At the optB88-vdW//rev-vdW-DF2 level, the reaction Ru(cod)(CO)3* → Ru(cyclo[CCH2CH2CHCHCH2CH2CH])(CO)3* + H* on Ru(0001) precovered with 7.5 NH per nm² (1.59 nm² cell, cod: 1,5-cyclooctadiene) (remark: the same calculation in rev-vdW-DF2 missed its lab check on clean surfaces' barriers; it may split as it lands; the layer has a lower arrangement that the search missed; the barrier may be too high, as the path starts above the reactants' lowest state; the saddle has no imaginary mode on a rigid slab) shows a barrier height from the adsorbed reactant to the transition state of 1.14 eV.